First-principles data

HSE06 hybrid DFT run on NbSi3CGe3 [Amm2, No. 38] finished: calculated band gap = 0.0 eV
PET-OMAD-S (machine-learned potential) run on MgAg2Cu [I4/mmm, No. 139] finished: lowest optical phonon at the zone centre (negative if imaginary) = 93.12 cm⁻¹